## tantalum chromium nitride (TaCrN) in P31m, (10$\bar{1}$0) slab, 17.5 Å film
r²SCAN+rVV10 results
remark: doubtful: a missing or small moment may come from starting with too little spin, or none
density of states within about 0.2 eV of the Fermi level: 0.692 states/eV per atom

## Rh$_{2}$Co$_{5}$Ni intermetallic in R3m, (11$\bar{2}$0) slab, 5.1 Å film
GGA-PBEsol results
net moment: 1.5 μB per atom

## Ta4W3Mo in Pmmm, neutral Ta vacancy (next to 8 W), 32-atom cell, from the pure elements
GGA-PBEsol results
defect formation energy: 5.0 eV

## NbNi$_{2}$Zn$_{3}$ intermetallic in P4/mmm, manganese-for-nickel substitution (Mn$_\text{Ni}$), 1 in 8
HSE results
remark: doubtful: the cell isn't fully relaxed
substitution energy: 0.1 eV

## CaAg2GeF8 in Cmmm, (010) surface, 7.6 Å film
LDA results
electron affinity: 4.7 eV

## cesium strontium antimonide (CsSrSb) in P4/nmm
PBEsol+D3(BJ) results
mean electron mass: 0.21 electron masses

## CoAsO$_{4}$ in C2/m
rVV10 results
energy of formation: -1.2 eV per atom

## YRh$_{2}$Bi$_{2}$ intermetallic in Pmmn, neutral bismuth interstitial (Bi$_\text{i}$), 30-atom cell
HSEsol results
density of states within about 0.4 eV of the Fermi level: 0.407 states/eV per atom